Calculated properties

CdCN₂ (R3̄m, no. 166), strained +2.4% in shear between [112̄0] and [0001] by TASK → computed minimum direct band gap 4.064 eV
CrV₃N₄ (R3̄m, no. 166) by SCAN+rVV10 (remark: doubtful) → net magnetization 0.12 μ_B/atom
Bi₃Cu₂Ag₄Au₃ (P3m1, no. 156) by DFT (r2SCAN) → atomic volume 20.8 Å³ per atom
HgTe (F-43m), -3% biaxial strain in the (110) plane by r2SCAN-L → strain energy E_s 11.43 meV/atom, average of the two in-plane principal stresses (tension taken as positive) -1.661 GPa
RuMnLaBaO₆ (I4̄, no. 82) by mBEEF → net magnetization 0.60 μ_B/atom
NiCe (Pm3̄m, no. 221) by DFT (r2SCAN) → electronic DOS in a window of about ±0.2 eV centered on the Fermi energy 2.309 states/eV per atom, mean Fermi velocity ⟨v_F⟩ 1.961 10⁵ m/s, shear modulus (VRH average) 6.92 GPa, polycrystalline Young's modulus (Hill) 20.21 GPa, total energy with respect to the Cmcm structure 100.4 meV/atom, Voigt-Reuss-Hill Poisson ratio ν_VRH 0.461
SnS2, sheet, +2% biaxial strain in its plane by HSE06@PBE → computed minimum direct band gap 2.672 eV
SnZnAg₂S₄ (Aem2, no. 39) by r2SCAN50 (remark: doubtful: it includes the strain energy of another functional's geometry) → relative energy vs. I4̄2m ordering -3.236 meV/atom
Al₄IrCaSi₂ (P4/mmm, no. 123) by DFT (PBEsol) → atomic volume 17.9 Å³ per atom
PbSi₄O₉ (C2, no. 5) by DFT (r2SCAN) → K_0 150 GPa
BiInLiCs (R3m, no. 160) by DFT (PBEsol) (remark: doubtful) → static k value 18.7
ZrRb₂I₃Br₃ (R3̄m, no. 166), P = 2 GPa by DFT (PBEsol) → atomic volume 33.8 Å³ per atom
Al₄MoLa (Pmma, no. 51), lattice fixed to that of LaFeAl₄ by DFT (r2SCAN) → electronic DOS in a window of about ±0.4 eV centered on the Fermi energy 0.480 states/eV per atom, spin polarization near E_F 11.06 %, maximum local spin moment 0.702 Bohr magnetons
Cr₂MgO₄ (Fd3̄m, no. 227) by MGGAC (remark: not the ground state) → maximum local spin moment 2.888 Bohr magnetons [experiment: ordered moment = 2.63 μB (for Cr, 4.2 K)]
Mg2Zn3O5 (Imm2), -1.5% biaxial strain in the (001) plane by rigid-ion Morse (force field) → atomic volume 11.8 Å³ per atom
Na2ZnCdAs2 (P-4m2) by DFT (r2SCAN) → ΔE_f -0.49 eV atom⁻¹